Calculated properties

According to transition-state theory on optB88-vdW//r2SCAN+rVV10, the reaction HexSH → C6H13S* + H* (by S-H scission; HexSH = hexanethiol) on bare Ru(0001) (1.01 nm² cell, gas at 10 Pa) (remark: r2SCAN+rVV10 missed its lab check on sticking probabilities; a lower path may exist; with estimated vibrations) has a lg(r_net / s⁻¹) per site, competing pathways excluded, T = 150 °C of 4.4, a lg(r_net / s⁻¹) per site, competing pathways excluded, T = 250 °C of 4.3, a lg(r_net / s⁻¹) per site, competing pathways excluded, T = 350 °C of 4.3 and a lg(r_net / s⁻¹) per site, competing pathways excluded, T = 450 °C of 4.3.